Computed values

Q: What does a mean-field microkinetic model on r2SCAN+rVV10//rev-vdW-DF2 (worse than guessing on published processes) give for thermal Rh ALD on Rh(111) (Rh(hfac)(CO)2/purge/NH3/purge) (doses: 10 Pa for 2 s then 100 Pa for 10 s, with 5 s purges, hfac: hexafluoroacetylacetonate) (remark: this model missed its lab check; the model has no sink for the precursor's carbon, so any that stays limits growth; no sign that the precursor is stable; the slab's lower magnetic state isn't used)?
A: The highest temperature of the ALD window, scanned from 50 to 400 °C is 400 °C.

Q: What does PBE0-D3(BJ) give for the gas-phase reaction TaI5 + H2S → TaI4(SH) + HI (remark: not checked against measurements)?
A: The enthalpy of reaction at 298 K is 15.4 kJ/mol and the reaction entropy at 298 K and 1 bar is 5 J/(mol K).

Q: What does r2SCAN on r2SCAN+rVV10 geometries give for reacted SF6 (split into F3S (on Ru), 2 × F (on Al and Ru) and F (on Al)) on clean (110) surface of RuAl (adsorbate coverage of 1.00 per nm²) (remark: other products may be lower)?
A: The work function Φ of the adsorbate/substrate system is 5.27 eV.

Q: What does HSE06 + Boltzmann transport with a constant mean free path give for Pt2CdZn in P4/mmm (r2SCAN structure) (remark: not checked against measurements)?
A: The transverse orbital magnetoresistance Δρ/ρ at Bλ = 100 T nm (averaged over three axes) is 0.64 %, the transverse orbital magnetoresistance Δρ/ρ at Bλ = 1000 T nm (averaged over three axes) is 20 %, the longitudinal orbital magnetoresistance Δρ/ρ at Bℓ = 100 T nm, averaged over three axes is 0.12 % and the longitudinal orbital magnetoresistance Δρ/ρ at Bℓ = 1000 T nm, averaged over three axes is 2.1 %.

Q: What does r2SCAN+rVV10 give for SF4 on F-terminated monoclinic HfO2(-111), 18.3 F per nm² (molecular adsorption, coverage 0.76 nm⁻²) (remark: partly dissociated, with a bond stretched by over 18%; the surface is metastable, as it has a lower form; at best metastable, as a reacted form is lower in r2SCAN+rVV10; a bond of the surface opens)?
A: The shortest bond length between an F atom of the adsorbate and an Hf atom of the surface is 2.08 Å and the largest change in d(S–F) from the free to the adsorbed molecule is 0.447 Å.

Q: What does r2SCAN+rVV10 give for a shorted capacitor of polar (Pca21) Hf0.5Zr0.5O2 (001) between Ta-ended TaN(111) electrodes (6 cation planes thick, ordered alloy, rock-salt TaN strained to fit the film, abrupt single-domain model, polarization counted from cubic fluorite) (remark: not checked against measurements; the film is so thin that its interfaces distort its middle; an electrode reconstructed)?
A: The out-of-plane polarization at the film center normalized to the bulk value is 115 %.

Q: What does ωB97M-V/SMD//B3LYP-D4 give for the first transition state in the aqueous cleavage of the Si-C bond of Si(OH)3-CH2SiH3 (a cluster model of SiC or SiCO) by HF2⁻ (6 further explicit waters, etchant at 1 mol/L, associative path; at this point: Si-F forms)?
A: The Wiberg bond order between the central Si and the leaving C is 0.77, the intrinsic atomic orbital (IAO) charge on the Si center is 1.81 e, the q_IAO(leaving C) is -1.12 e and the Si-F Wiberg bond order (forming bond) is 0.20.

Q: What does ωB97X-D3(BJ) give for gaseous SiMe2I2⁻ (doublet, anion of: diiododimethylsilane)?
A: The ZPE is 2.046 eV.

Task: estimate the ωB97X-D3(BJ) result for gaseous NBr3 (name: nitrogen tribromide).
Answer: ZPE 0.149 eV

Task: estimate the LAK on r2SCAN geometries result for a Ga atom (bonded to 4 O at 1.81 to 1.97 Å) (the lower in coupling of 2 such) in amorphous phase of InGaZnO4 (3 K/ps quench) (defect-free, melt-quenched sample 2) (remark: such values missed their lab check; a learned potential made the glass).
Answer: NQCC C_Q for Ga-71 -26.7 MHz

Task: estimate the ωB97X-D3(BJ) result for the transition state of the gas-phase reaction Ru(C2H5)Cp(CO) + SiH3NHSiH3 → RuH(N(SiH3)2)(C2H5)Cp(CO) (singlet path; second reactant: a molecular model of an imide bridge; surface modeled: silicon nitride).
Answer: r(H–N) for the bond being broken 1.55 Å, H-N Mayer bond order (breaking bond) 0.18, Ru···H separation in the nascent bond 1.58 Å, Mayer bond order between the bond-forming Ru and H atoms 0.66, Ru···N separation in the nascent bond 2.16 Å and Mayer bond order between the bond-forming Ru and N atoms 0.45

Task: estimate the optB88-vdW//r2SCAN+rVV10 result for an inhibitor layer of hexamethyldisilazane (bound by SiMe3(NHSiMe3) → Si2C6H18N* + ½ H2) on bare Ru(0001) (1.57 nm² cell) (remark: r2SCAN+rVV10 missed its lab check on layers' densities and losses).
Answer: stepwise reaction energy per added molecule for a coverage increase from 0 to 0.6 molecules/nm² -1.10 eV, stepwise reaction energy per added molecule for a coverage increase from 0.6 to 1.3 molecules/nm² -1.10 eV and stepwise reaction energy per added molecule for a coverage increase from 1.3 to 1.9 molecules/nm² -1.04 eV